Within SevenNet-0 (machine-learned potential), GeO8Si2Sn (space group C2) is found to have a volume per atom of 16.3 Å^3/atom.